DFT results

When the reaction Zr* + 4 F* + Hacac(g) → Zr vacancy + ZrF3(acac)(g) + HF(g) at a top Zr atom (originally bonded to 6 F; already out on the surface, 6.4 Å from its lattice site) on ZrO₂(1̄11) (monoclinic, fluorinated surface, 18.0 F/nm²) (in a rebuilt form of the surface, 1.33 nm² cell) is calculated with HSE06-D3(BJ)//r²SCAN+rVV10 (remark: r2SCAN+rVV10 missed its lab check on which materials etch; the surface has many rebuilt forms, and lower ones may exist; the surface is metastable, as it has a lower form), the energy change of the overall reaction per etched atom is 2.23 eV.
When the etch reaction AlF3(s) + 2 N2H4(g) → AlF3(N2H4)2(g) of AlF₃ (bulk) in R-3c is calculated with rev-vdW-DF2//r²SCAN+rVV10 (remark: only r2SCAN+rVV10 has a lab check's verdict), the energy change of the overall reaction per etched atom is 0.14 eV.
When the reaction Ga* + 3 F* + 3 HBr(g) → Ga vacancy + GaBr3(g) + 3 HF(g) at a top Ga atom (originally bonded to 6 F) on hexacoordinate site on the (011̄2) face of GaF₃ (2.01 nm² cell) is calculated with r²SCAN+rVV10 (remark: this method missed its lab check on which materials etch), the energy change of the overall reaction per etched atom is 3.10 eV.
We ran RPBE//r²SCAN+rVV10 on the reaction Mn* + 2 Cl* + CH3SH(g) → Mn vacancy + MnCl(SCH3)(g) + HCl(g) at a top Mn atom (originally bonded to 5 Cl) on MnCl₂ surface with (101̄4) orientation (1.58 nm² cell) (remark: r2SCAN+rVV10 missed its lab check on which materials etch) and found that its energy change of the overall reaction per etched atom is 1.73 eV.
When the reaction Ti* + 4 F* + 2 NH3(g) → Ti vacancy + TiF4(NH3)2(g) at a top Ti atom (originally bonded to 4 O and 2 F) on fluorinated anatase TiO₂ (101) slab with 10.3 F atoms per square nanometre (1.16 nm² cell) is calculated with rev-vdW-DF2//r²SCAN+rVV10 (remark: not checked against measurements), the energy change of the overall reaction per etched atom is 1.55 eV.
When the etch reaction MgF2(s) + H(Me2amd)(g) → MgF(Me2amd)(g) + HF(g) (Me2amd = N,N'-dimethylacetamidinate) of MgF₂ (bulk) in P42/mnm is calculated with r²SCAN+rVV10, the energy change of the overall reaction per etched atom is 4.29 eV.
When the etch reaction CaF2(s) + H(Me2amd)(g) → CaF(Me2amd)(g) + HF(g) (Me2amd = N,N'-dimethylacetamidinate) of CaF₂ (bulk) in Fm-3m is calculated with HSE06-D3(BJ)//r²SCAN+rVV10 (remark: only r2SCAN+rVV10 has a lab check's verdict), the energy change of the overall reaction per etched atom is 4.75 eV.
When the reaction La* + 3 F* + 2 Htfac(g) → La vacancy + LaF(tfac)2(g) + 2 HF(g) (tfac = trifluoroacetylacetonate) at a top La atom (originally bonded to 9 F) on LaF₃ surface with (0001) orientation (1.33 nm² cell) is calculated with r²SCAN+rVV10 (remark: this method missed its lab check on which materials etch), the energy change of the overall reaction per etched atom is 5.59 eV.
We ran rev-vdW-DF2//r²SCAN+rVV10 on the etch reaction ScF3(s) + Hacnac(g) → ScF2(acnac)(g) + HF(g) (acnac = 4-iminopent-2-en-2-olate) of ScF₃ (bulk) in Pm-3m (remark: only r2SCAN+rVV10 has a lab check's verdict) and found that its energy change of the overall reaction per etched atom is 2.74 eV.
We ran rev-vdW-DF2//r²SCAN+rVV10 on the etch reaction 1/2 Cu2O(s) + HCl(g) + TMEDA(g) → CuCl(TMEDA)(g) + 0.5 H2O(g) (TMEDA = tetramethylethylenediamine) of Cu₂O (bulk) in Pn-3m (remark: only r2SCAN+rVV10 has a lab check's verdict) and found that its energy change of the overall reaction per etched atom is -0.52 eV.
When the reaction Sn* + 4 F* + en(g) → Sn vacancy + SnF4(en)(g) (en = ethylenediamine) at a top Sn atom (originally bonded to 6 F) on SnF₄ surface with (001) orientation (1.65 nm² cell) is calculated with r²SCAN+rVV10 (remark: not checked against measurements), the energy change of the overall reaction per etched atom is 2.08 eV.
When the etch reaction LaCl3(s) + 2 HCOOH(g) → LaCl(HCOO)2(g) + 2 HCl(g) of bulk LaCl3 in P63/m is calculated with RPBE//r²SCAN+rVV10 (remark: only r2SCAN+rVV10 has a lab check's verdict), the energy change of the overall reaction per etched atom is 1.37 eV.
When the reaction Sr* + 2 F* + PEt3(g) → Sr vacancy + SrF2(PEt3)(g) at a top Sr atom (originally bonded to 7 F) on SrF₂ surface with (111) orientation (1.29 nm² cell) is calculated with RPBE//r²SCAN+rVV10 (remark: not checked against measurements), the energy change of the overall reaction per etched atom is 4.48 eV.
When the reaction Ni* + 3 PF3(g) → Ni(PF3)3(g) at the added Ni atom (originally bonded to 3 Ni) on Ni(111) with an adatom (1.30 nm² cell) is calculated with r²SCAN+rVV10 (remark: not checked against measurements), the energy change of the overall reaction per etched atom is -2.05 eV.
When the etch reaction MgCl2(s) + 2 PF3(g) → MgCl2(PF3)2(g) of MgCl₂ (bulk) in R-3m is calculated with RPBE//r²SCAN+rVV10 (remark: only r2SCAN+rVV10 has a lab check's verdict), the energy change of the overall reaction per etched atom is 1.40 eV.
When the reaction Hf* + 4 F* + 2 HCl(g) → Hf vacancy + HfF2Cl2(g) + 2 HF(g) at a top Hf atom (originally bonded to 6 F) on HfF₄ surface with (1̄11) orientation (1.78 nm² cell) is calculated with r²SCAN+rVV10 (remark: this method missed its lab check on which materials etch), the energy change of the overall reaction per etched atom is 3.33 eV.